At the r2SCAN+rVV10 level, an unsupported 6-cation-layer (100) slab cleaved from ferroelectric o-HfO2 (Pca21) (polar axis: c, biaxial strain: -1.5%, adsorbates: none) (remark: not checked against measurements) shows a mean interplanar spacing of cation planes 1 and 2 over both film surfaces, indexed from each surface inwards of 2.681 Å, a mean interplanar spacing of cation planes 2 and 3 over both film surfaces, indexed from each surface inwards of 2.662 Å and a mean interplanar spacing of cation planes 3 and 4 over both film surfaces, indexed from each surface inwards of 2.654 Å.

At the r2SCAN+rVV10 level, a substrate-free Hf0.5Zr0.5O2 film 12 cation layers thick, cut parallel to the (001) plane of the monoclinic P21/c crystal (Hf and Zr alternating from plane to plane, clean and uncapped) (remark: not checked against measurements) shows an interlayer spacing between cation layers 1 and 2 (numbered from the surface with the higher vacuum level) of 2.642 Å, an interlayer spacing between cation layers 2 and 3 (numbered from the surface with the higher vacuum level) of 2.628 Å, an interlayer spacing between cation layers 3 and 4 (numbered from the surface with the higher vacuum level) of 2.617 Å, an interlayer spacing between cation layers 4 and 5 (numbered from the surface with the higher vacuum level) of 2.612 Å, an interlayer spacing between cation layers 5 and 6 (numbered from the surface with the higher vacuum level) of 2.610 Å and an interlayer spacing between cation layers 6 and 7 (numbered from the surface with the higher vacuum level) of 2.608 Å.

According to r2SCAN+rVV10, an unsupported 8-cation-layer (110) slab cleaved from ferroelectric o-ZrO2 (Pca21) (polar c axis, 1 O adsorbed as peroxide per 37 Å² cell on each surface) (remark: not checked against measurements) has a mean interplanar spacing of cation planes 1 and 2 over both film surfaces, indexed from each surface inwards of 1.359 Å, a mean interplanar spacing of cation planes 2 and 3 over both film surfaces, indexed from each surface inwards of 2.139 Å, a mean interplanar spacing of cation planes 3 and 4 over both film surfaces, indexed from each surface inwards of 1.586 Å and a mean interplanar spacing of cation planes 4 and 5 over both film surfaces, indexed from each surface inwards of 2.057 Å.

According to r2SCAN+rVV10, a freestanding (110)-oriented rutile TiO2 (P42/mnm) film 8 cation layers thick (before adsorption) (remark: not checked against measurements) has a mean interplanar spacing of cation planes 1 and 2 over both film surfaces, indexed from each surface inwards of 3.253 Å, a mean interplanar spacing of cation planes 2 and 3 over both film surfaces, indexed from each surface inwards of 3.318 Å, a mean interplanar spacing of cation planes 3 and 4 over both film surfaces, indexed from each surface inwards of 3.233 Å and a mean interplanar spacing of cation planes 4 and 5 over both film surfaces, indexed from each surface inwards of 3.294 Å.

According to r2SCAN+rVV10, a free-standing (110) film of 5 cation layers cut from zinc blende (F-43m) GaN (indexed with a = 4.5 Å, b = 4.5 Å, c = 4.5 Å, no adsorbates) (remark: not checked against measurements) has a mean interplanar spacing of cation planes 1 and 2 over both film surfaces, indexed from each surface inwards of 1.350 Å and a mean interplanar spacing of cation planes 2 and 3 over both film surfaces, indexed from each surface inwards of 1.633 Å.